Simulation summary

According to PBE+D3(BJ), SnPtS₂Se₂ (No. 6) has a volume of 21 Å^3/atom.

At the DFT (PBE) level, MgNiTe4 (P21/c) shows a density of states N(E) averaged over approximately EF ± 0.4 eV of 0.509 states/eV per atom.

According to DFT (PBEsol), CdZnS₂ (No. 160) (-1.5% biaxial strain in the (10-10) plane) has a volume of 22 Å^3/atom.

According to PBE+U, LiNbO3-type magnesium titanate (No. 161) has a calculated smallest direct gap of 3.595 eV. In the lab, MgTiO3 (geikielite, R-3) shows a band gap of 3.7 eV.